First-principles data

compound, system, functional, E − E(P3m1) [meV atom⁻¹]
4H-SiC, initially P63mc, GFN1-xTB (tight binding), 3.27